First-principles data

Crystal; Symmetry; Case; Functional; Remark; Result
Ruddlesden-Popper phase Ba4Ti3O10; -; stress-free, space group Fmm2; r²SCAN+rVV10; not checked against measurements; "average bond length dav of Ba 2.808 Å; shortest Ba–X bond (X = any bonded atom) 2.732 Å; effective coordination number of Ba 10.4; maximum deviation of barium from its ideal crystallographic position 0.09 Å; average bond length dav of Ti 1.967 Å; shortest Ti–X bond (X = any bonded atom) 1.872 Å"
fluorinated m-ZrO2(-111) with 18.0 F/nm²; -; "reaction Zr* + 4 F* + THF(g) → Zr vacancy + ZrF4(THF)(g) at a top Zr atom (originally bonded to 6 F; already out on the surface, 6.4 Å from its lattice site), reconstructed surface, 1.33 nm² cell"; RPBE//r²SCAN+rVV10; "not checked against measurements; the surface has many rebuilt forms, and lower ones may exist; the surface is metastable, as it has a lower form"; ΔE_overall per atom removed 0.42 eV
otherwise clean GaAs(001)-β2(2×4); -; "reaction C(CH3)3* → H* + CH2C(CH3)2(g) (β-hydride elimination; the group's β H atom goes to the As atom that bore the alkyl) at the two atoms of one dimer (As-C(CH3)3 and bare As), the dimer is a top one, 2.55 nm² cell"; r²SCAN+rVV10; "other bonds change too; the saddle covers only part of the step; the surface rearranged as it relaxed"; ZPVE correction to the activation barrier -0.23 eV
rearranged form of amorphous HfO2 with F, then modified (added HF: 5.0 per nm²); -; recoil ejection of HF from the surface, surface-normal impulse toward the vacuum on all of HF, linked to the slab by 1 F–Hf bond, its F located 2.49 Å below the uppermost atom, 1.19 nm² cell at 0 K; DFT-r2SCAN; "not checked against measurements; a learned potential made the glass"; ΔE for removal of neutral HF to infinity (all atoms frozen) 1.83 eV
Mg_4/WC(0001)-W (clean surface, W-terminated); -; best structure from the search, no reaction with the substrate; r²SCAN+rVV10; "this method missed its lab check; the program warned about an electronic state"; energy to remove one atom from the cluster as an isolated adatom 0.24 eV
Hf0.5Zr0.5O2:Y,V (9.38 and 9.38 cat%, respectively) in the monoclinic P21/c phase; -; zero stress, one Hf13Zr13Y3V3O64 special quasirandom structure (SQS); HSE06 on r²SCAN+rVV10 geometries; "not checked against measurements; the polar phase is strongly distorted"; energy above the polar orthorhombic phase (Pca2_1) -27.6 meV per formula unit
reaction Ru(dmbd)(CO)3* → Ru(CO)3* + dmbd* on Ru(10-15) precovered with 5.9 CO per nm²; -; 1.69 nm² cell, dmbd: 2,3-dimethylbutadiene; RPBE//rev-vdW-DF2; no saddle was found on the path; peak energy of the proposed reaction pathway with respect to the adsorbed reactant 0.79 eV
Mo(110), with half a layer of O in threefold hollows (2×1); -; "C atom (in C8H21N2Si; bonded to 2 H, N and C; one of 4 alike) of reacted SiH2(NEt2)2 (split into C8H21N2Si (on O) and H (on Mo)), coverage 0.55 per nm²"; r²SCAN+rVV10; other products may be lower; "smallest bonded C–H distance 1.09 Å; longest C-H bond distance 1.10 Å; internuclear distance of the carbon-nitrogen bond 1.47 Å; bonded C–C distance 1.52 Å; height along the surface normal, measured from the adsorbate-free slab's topmost heavy atom 2.9 Å"
amorphous-phase Zr2Al2O7; -; reaction Zr-O + H2 → Zr-H + H-O of one molecule with one Zr-O bond, at one 2.12 Å bond chosen for a low-lying TS, where the attacked Zr has 6 O neighbors and the leaving O has 2 Al and 1 Zr, at 108° and 130° to the bond; r²SCAN on r²SCAN+rVV10 geometries; "the same calculation in r2SCAN+rVV10 missed its lab check on reaction energies; a learned potential made the glass; other bonds change too; the search is unsure in glasses with a metal; the attacked bond doesn't fully break"; energy of reaction from the separated gas molecule and glass, negative when energetically favored 1.27 eV
N1 Zr1; Fm-3m, no. 225; constant hydrostatic P = 8 GPa, tension ∥ [100], other σij relaxed, σ and ε referenced to the state under P alone; DFT-r2SCAN; -; lowest vibrational frequency of a small supercell strained 7.5% in tension (rigid translations removed, imaginary shown as negative) 2.53 THz
indium gallium oxide (amorphous, 1 In per 5 Ga); -; O atom (bonded to 3 Ga at 1.84 to 1.89 Å) (the 2nd highest in coupling of 3 such), pristine structure from quench run 6; DFT-r2SCAN; "such values missed their lab check; a learned potential made the glass"; "¹⁷O NMR quadrupolar coupling parameter C_Q 5.29 MHz; asymmetry parameter η of the electric field gradient tensor 0.24"
aqueous species Hf(C6H5O3)(OH)5²⁻; -; "octahedral, singlet, ligand bound by 1 phenolic O; ligand, in any protonation state: maltolate"; B3LYP-D4/C-PCM with 12 explicit outer waters; -; "mean Hf–O(phenolic) bond length 2.157 Å; mean Hf–O(hydroxido) bond length 2.108 Å; H-bond count with outer waters (solute as donor) 3; total number of HBs accepted from the outer solvating waters 10"